Formula	Space group	Method	Result
LiCuO2	P21/c	r²SCAN	mass density 4.63 g cm⁻³; energy relative to competing phases 57 meV per atom; atomization energy per atom 4.01 eV/atom
monoclinic Cs2Hg5Cl12	C2/m, monoclinic	r²SCAN+rVV10	formation energy per atom -1.19 eV/atom